* Al1 Fe2 Re1 in F-43m, in the MnFe₂Al lattice: r2SCAN net magnetization 1.2 μ_B/atom
* EuHgGe in Imm2: PBE+U net magnetization 2.4 μ_B/atom
* TiMnTe4 in C2/m, -0.8% biaxial strain in the (100) plane: r2SCAN+rVV10 net magnetization 0.6 μ_B/atom
* Al3 Co1 Cu8 Ti4 in P4/mmm, pressurized to 8 GPa: optB86b-vdW net magnetization 0.2 μ_B/atom
* Co1 Ni1 Pd2 in P-6m2: AM05 net magnetization 0.8 μ_B/atom
* Fe1 Pt5 in P4/mmm, magnetic configuration: parallel: r2SCAN net magnetization 0.6 μ_B/atom
* Co1 Cu2 Ni2 in Imm2: r2SCAN net magnetization 0.6 μ_B/atom
* Lu1 Ni1 Sb1 in F-43m, in the ScNiSb lattice: PBEsol net magnetization 0.0 μ_B/atom